Task: estimate the r2SCAN+rVV10 result for the reaction Si-CH3 + H2O → Si-OH + CH4 of one molecule with one Si-CH3 bond in hydrogenated amorphous silicon carbide (SiC:H) with 42% H (modelled as Si40C44H60) (at one 1.88 Å bond picked as typical, with the attacked Si bonded to 1 H and 3 C, and the leaving C to 3 H and 1 Si at angles of 109°, 111° and 115° to the bond, in the product) (remark: the glass is a bond-switching model).
Answer: net Bader charge of the silicon atom under attack 2.87 e and Bader charge on the O atom of the molecule -1.44 e

Task: estimate the PBE0-D3(BJ)//ωB97X-D3(BJ) result for the gas-phase dissociative electron attachment e⁻ + TiCl4(OMe2) → TiCl3(OMe2) + Cl⁻ (remark: not checked against measurements).
Answer: 0 K thermochemical threshold energy -0.48 eV

Task: estimate the transition-state theory on rev-vdW-DF2//r2SCAN+rVV10 result for tetrakis(dimethylamido)molybdenum adsorbed on clean Ru(0001) (A = 1.01 nm² per cell) (remark: this method missed its lab check on desorption; crowded by its periodic images).
Answer: molecular desorption activation energy from the local Arrhenius slope at 250 °C 3.71 eV, log10[k_des,mol (s⁻¹)] at 150 °C -21.3, log10[k_des,mol (s⁻¹)] at 250 °C -12.9, log10[k_des,mol (s⁻¹)] at 350 °C -7.2 and log10[k_des,mol (s⁻¹)] at 450 °C -3.0

Task: estimate the PBEsol ΔSCF on r2SCAN+rVV10 geometries result for a Cl atom (bonded to Hf) of intact adsorbed HfCl4 on bare non-crystalline InGaZnO4 (adsorbed at an areal density of 0.86/nm²) (remark: its lab check passed, but had no case like this; one small patch, and a learned potential made the glass).
Answer: BE(Cl 2p3/2) relative to E_vac of the surface prior to adsorption (single-line experimental calibration) 204.25 eV

Q: What does r2SCAN meta-GGA give for the B interstitial (B_i) in orthorhombic nickel monosilicide (Pnma, orthorhombic) (lowest-energy site, B coordinated by 4 Si and 6 Ni)?
A: The QTAIM atomic charge q(B) is -1.04 e and the V_Bader(B) is 8.9 Å3.

Q: What does ωB97X-D3(BJ) give for the activated complex in the gas-phase protolytic reaction between In(CH3)3 and HCl that yields In(CH3)2Cl and CH4 (on the singlet potential energy surface)?
A: The r(H–C) for the bond being formed is 1.62 Å and the Mayer bond index for the forming H-C bond is 0.26.

Q: What does PBE0-D3(BJ) on r2SCAN+rVV10 geometries give for the reaction Si-H + HF → Si-F + H2 of one molecule with one Si-H bond in a-Si:H with 10 at.% H (H12Si108 model) (at one 1.49 Å bond picked for a low transition state, with the attacked Si bonded to H at 1.49, H at 1.49, Si at 2.30 and Si at 2.30 Å, and the leaving H to Si at 1.49 Å, the 2nd of 2 such) (remark: not checked against measurements; a learned potential made the glass; some cells of the glass have a lower form)?
A: The ΔE(free molecule + empty glass → pre-reaction complex) is -0.33 eV.

Q: What does rev-vdW-DF2//r2SCAN+rVV10 give for the reaction 1/2 Br2(g) → Br(surface) on initially bare Au(100), after adsorbing 0.7 Br per nm² (1.34 nm² cell) (remark: r2SCAN+rVV10 missed its lab check)?
A: The integral reaction energy at this coverage, averaged from zero coverage is -1.27 eV.